When Ca8SnPbO10 (P4) is calculated with DFT-PBEsol, the energy of mixing from Ca4PbO5 and Ca4SnO5 in the I4 structure is 1.117 meV/atom.